Computed values

Ba8Sb4OH2 (I4/mmm, tetragonal), neutral Ba vacancy (next to 4 H), 30-site supercell, all Δμ = 0 relative to the elemental phases by optB86b-vdW (remark: doubtful: it includes the strain energy of another functional's geometry) => formation energy 3.6 eV
MgInCl3 (Pm-3m, cubic), neutral Mg antisite on the In site, 40-site supercell, all Δμ = 0 relative to the elemental phases by PET-OMat-S (machine-learned potential) (remark: doubtful: the cell's symmetry or starting geometry may have kept it from a lower structure) => formation energy 0.8 eV
Zr2CrIr2CuAl2 (P-4m2, tetragonal), neutral Ir vacancy (site 2 of 2), 32-site supercell, all Δμ = 0 relative to the elemental phases by r2SCAN+rVV10 (remark: doubtful: it includes the strain energy of another functional's geometry) => formation energy 2.9 eV
Ca2RhIn8 (P4/mmm, tetragonal), neutral In vacancy (site 1 of 3), 33-site supercell, all Δμ = 0 relative to the elemental phases by SOGGA (remark: doubtful: it includes the strain energy of another functional's geometry) => formation energy 1.1 eV
VRh2Ga (P4/mmm, tetragonal), neutral Ga antisite on the Rh site, 32-site supercell, all Δμ = 0 relative to the elemental phases by r2SCAN => formation energy 1.1 eV
LaPdAgSn2 (P4/nmm, tetragonal), neutral interstitial H atom, 30-site supercell, all Δμ = 0 relative to the elemental phases by PBEsol => formation energy 0.2 eV
LaNi2GeN (C2/c, monoclinic), neutral Ge vacancy, 30-site supercell, all Δμ = 0 relative to the elemental phases by GAM (remark: doubtful: it includes the strain energy of another functional's geometry) => formation energy 2.4 eV
TaRu3Si2 (P4/mmm, tetragonal), neutral Ta antisite on the Ru site (14-fold site), 24-site supercell, all Δμ = 0 relative to the elemental phases by MACE-MPA-0 (machine-learned potential) => formation energy 1.5 eV
ordered BiSbS1.5Te1.5 (C2/m, monoclinic), neutral Te vacancy (6-fold site), 30-site supercell, all Δμ = 0 relative to the elemental phases by rev-vdW-DF2 => formation energy 1.6 eV
CaPd4Al6 (P-6m2, hexagonal), neutral Pd antisite on the Al site (12-fold site), 33-site supercell, all Δμ = 0 relative to the elemental phases by SevenNet-0 (machine-learned potential) => formation energy 0.1 eV
NiCo2Te4 (I41/amd, tetragonal), neutral Co antisite on the Ni site, 28-site supercell, all Δμ = 0 relative to the elemental phases by MACE-MPA-0 (machine-learned potential) => formation energy 0.5 eV
Bi4V2O11 (P-1), neutral V-on-Bi antisite (site 2 of 2), 34-atom cell, from the pure elements by HSE06 => formation energy -3.1 eV
Lu2GeSiO7 (Cm, monoclinic), neutral interstitial H atom, 33-site supercell, all Δμ = 0 relative to the elemental phases by PBEsol+D3(BJ) (remark: doubtful: it includes the strain energy of another functional's geometry) => formation energy 1.8 eV
Hf2TiTaN (P4/mmm, tetragonal), neutral Hf antisite on the Ta site, 30-site supercell, all Δμ = 0 relative to the elemental phases by PET-OMAD-S (machine-learned potential) => formation energy 0.0 eV
ordered Sn0.8Ge0.2S0.8Se1.2 (P3m1, trigonal), neutral S vacancy (site 1 of 4), 45-site supercell, all Δμ = 0 relative to the elemental phases by rVV10 (remark: doubtful: the cell, or its vacuum, may be too small for this result) => formation energy -0.5 eV
YScGa2N4 (P2/m), neutral N vacancy (next to 3 Ga, 1 Sc and 2 Y), 32-atom cell, from the pure elements by PBEsol => formation energy 2.7 eV
La2Pd6BSn (C2/m), neutral Kr interstitial, 30-atom cell, from the pure elements by PET-OMAD-S (machine-learned potential) => formation energy 3.7 eV
Zr5N5O2 (C2/m, monoclinic), neutral N vacancy (4-fold site), 36-site supercell, all Δμ = 0 relative to the elemental phases by MACE-MPA-0 (machine-learned potential) => formation energy 3.3 eV
SrMgCu2 (P63/mmc, hexagonal), neutral Cu vacancy, 32-site supercell, all Δμ = 0 relative to the elemental phases by SG4 (remark: doubtful: it includes the strain energy of another functional's geometry) => formation energy 0.4 eV
ordered Sc0.4In0.4Ga0.2N (R-3m, rhombohedral), neutral Sc antisite on the In site, 30-site supercell, all Δμ = 0 relative to the elemental phases by PET-OMAD-S (machine-learned potential) => formation energy -4.4 eV
Pd6CuGa (P4/mmm, tetragonal), neutral Cu antisite on the Pd site (site 1 of 2), 32-site supercell, all Δμ = 0 relative to the elemental phases by PBEsol => formation energy 0.0 eV
ZrNbCAs (P-3m1, trigonal), neutral As vacancy, 32-site supercell, all Δμ = 0 relative to the elemental phases by optB88-vdW (remark: doubtful: it includes the strain energy of another functional's geometry) => formation energy 2.8 eV
Pt3GaO8 (R-3m, rhombohedral), neutral Ga self-interstitial, 24-site supercell, all Δμ = 0 relative to the elemental phases by HSE06+D3(BJ) (remark: doubtful: it includes the strain energy of another functional's geometry) => formation energy -4.0 eV
W3VS4Se4 (P3m1, trigonal), neutral S vacancy (site 1 of 4), 36-site supercell, all Δμ = 0 relative to the elemental phases by r2SCAN (remark: doubtful: it includes the strain energy of another functional's geometry) => formation energy 3.4 eV